Simulation summary

We ran EAM (force field) on the (001) surface of Fe3Pt2Pd (P2/m) (6.5 Å film) and found that its surface energy is 2.6 J/m². We ran r2SCAN on Sr6N2BiSb (Fm-3m) and found that its formation energy is -1.1 eV per atom. When a (001) slab of CoNi2Se4 (C2/m) (10.6-Å-thick slab) is calculated with BEEF-vdW, the work function is 5.4 eV. We ran r2SCAN+rVV10 on a neutral nickel vacancy defect (site 2 of 3) in La4Ni3Sb8 (P-4m2) (30-atom supercell, referenced to the pure elements) and found that its formation energy is 0.1 eV. We ran PBEsol on a nickel-for-titanium substitution in strontium titanate (Imma) (1 out of 6) and found that its substitution energy is 7.9 eV. We ran HSE06 on K2In2AsP (P-1) and found that its computed band gap is 1.0 eV. When an oxygen-for-sulfur substitution (4-fold site) in Chevrel-phase Mo3S4 (1 out of 16) is calculated with PBEsol, the substitution energy is -0.6 eV. We ran revTPSS on CaPb7Se8 (P4/mmm) (well-separated dopants) (remark: doubtful: it includes the strain energy of another functional's geometry) and found that its interaction energy of the pair (negative for attraction) is -0.037 eV.